Simulation summary

According to HSE06@PBE, a sheet of Sb2Te2Se (+1% biaxial strain in its plane) has an IP of 5.22 eV.